First-principles data

According to MGGAC, ScIn$_2$N$_3$ in P3m1, trigonal has a m$_e$* of 0.17 m₀.

At the GGA-PBEsol level, Ru$_3$CuAl$_4$ in P4/mmm, tetragonal (remark: without LO-TO splitting) shows a highest Γ-point phonon frequency of 360 1/cm.

According to GGA-PBEsol, ordered AgSbSe$_{0.5}$S$_{2.5}$ in Cm, monoclinic has an average volume per atom of 21.4 Å³/atom.

At the HSE level, Sr$_2$SbSnP in P2$_1$/m, monoclinic (same cell size and shape as Sr$_2$SbSnAs) shows a computed bandgap of 0.75 eV.

According to GFN1-xTB (tight binding), ordered InP$_{0.875}$As$_{0.125}$ in F$\bar{4}$3m, cubic has an average volume per atom of 26.8 Å³/atom.

At the HSE level, η-AuSn$_4$ in Ccce, orthorhombic (+3% uniaxial deformation along [100], cell otherwise fixed) shows a computed bandgap of 0.00 eV.

According to GGA-PBEsol, Mg4IrAuIn2 in P-6m2 has a K$_0$ of 82 GPa.

At the WC level, RbAgSe in P6$_3$/mmc, hexagonal (remark: doubtful: it includes the strain energy of another functional's geometry) shows a heat of formation of -0.66 eV per atom.